First-principles data

At the DFT-PBEsol level, Ba3S2Se (P-3m1, trigonal) shows a Debye temperature from elastic wave velocities of 238.2 K.
According to PET-OMAD-S (machine-learned potential), Ga5PAs3Sb (Imm2, orthorhombic) has a Debye temperature from elastic wave velocities of 305.1 K.
At the DFT-PBEsol level, TaCu2 (P6/mmm, hexagonal) shows a Debye temperature from elastic wave velocities of 371.2 K.
According to PET-MAD-S 1.6 (machine-learned potential), GaAlB2P4 (Cm, monoclinic) has a Debye temperature from elastic wave velocities of 668.8 K.
According to SevenNet-l3i5 (machine-learned potential), Hf2CS (R-3m, rhombohedral) has a Debye temperature from elastic wave velocities of 366.1 K.
According to DFT-PBEsol, Nb8Ga (Fmmm, orthorhombic) has a Debye temperature from elastic wave velocities of 318.8 K.
According to DFT-PBEsol, Zr3Ga (Pmmn) has a Debye temperature from elastic wave velocities of 275.4 K.
At the DFT-PBEsol level, Pb2Cd2S3Se (R-3m, rhombohedral) shows a Debye temperature from elastic wave velocities of 234.9 K.
According to HISS, cubic perovskite CsVF3 has a Debye temperature from elastic wave velocities of 377.4 K.
At the DFT-PBEsol level, HfTi2Pt4P4 (I-42m) shows a Debye temperature from elastic wave velocities of 262.3 K.
At the DFT-PBEsol level, ScAgSe2 (P-421m, tetragonal) shows a Debye temperature from elastic wave velocities of 272.1 K.
According to PET-MAD-S 1.6 (machine-learned potential), Sr2Mg5Ga3 (Amm2, orthorhombic) has a Debye temperature from elastic wave velocities of 269.8 K.